First-principles data

tantalum carbide TaC [Fm-3m], freestanding [110]-oriented nanowire, 0.79 nm in diameter,, 14 atoms per repeat, as Ta7C7, 300 K, current along the wire / PBEsol on rescaled r2SCAN geometries (remark: not checked against measurements; functionals differ widely on its moments) / ballistic conductance 5.32 G₀ / area-specific ballistic conductance G_bal/A 0.845 ×10¹⁵ S/m² / Sharvin conductance per unit area relative to the bulk value 0.780 / conductivity normalised by its bulk value at the same constant τ 0.234 / majority-spin fraction of the ballistic conductance 62 %
intermetallic Al3Ir [P63/mmc], freestanding [0001]-oriented nanowire, 0.63 nm in diameter,, 16 atoms per repeat, as Al12Ir4, 300 K, current along the wire / PBEsol on rescaled r2SCAN geometries (remark: not checked against measurements; partly reconstructed from the ideal cut; gapped, so only thermal carriers conduct and the value is very unsure) / ballistic conductance 1.02 G₀ / area-specific ballistic conductance G_bal/A 0.251 ×10¹⁵ S/m² / Sharvin conductance per unit area relative to the bulk value 0.640 / conductivity normalised by its bulk value at the same constant τ 0.383
intermetallic Cu2Al3 [P-3m1], freestanding [0001]-oriented nanowire, 0.43 nm in diameter,, 5 atoms per repeat, as Al3Cu2, 300 K, current along the wire / PBEsol on rescaled r2SCAN geometries (remark: not checked against measurements) / ballistic conductance 1.98 G₀ / area-specific ballistic conductance G_bal/A 1.05 ×10¹⁵ S/m² / Sharvin conductance per unit area relative to the bulk value 1.84 / conductivity normalised by its bulk value at the same constant τ 1.04
intermetallic Os2Al3 [I4/mmm], freestanding [110]-oriented nanowire, 0.77 nm in diameter,, 15 atoms per repeat, as Al9Os6, 300 K, current along the wire / r2SCAN (remark: not checked against measurements; magnetic here, unlike the bulk, perhaps spuriously; another spin state competes) / ballistic conductance for a Fermi level shift of -0.2 eV 5.69 G₀ / ballistic conductance for a Fermi level shift of -0.1 eV 5.44 G₀ / ballistic conductance for a Fermi level shift of +0.1 eV 4.84 G₀ / ballistic conductance for a Fermi level shift of +0.2 eV 3.79 G₀